DFT results

InCl3 (C2/m)
functional: r²SCAN+D3
heat of formation: -1.45 eV per atom
experiment: formation enthalpy -128.4 kcal/mol (298 K)